According to PBE, Sr4TeSe3 (Pm-3m) (remark: doubtful: it includes the strain energy of another functional's geometry) has an energy of mixing ΔE_mix (reference states: SrTe and SrSe, both in space group Fm-3m) of 30.92 meV atom⁻¹.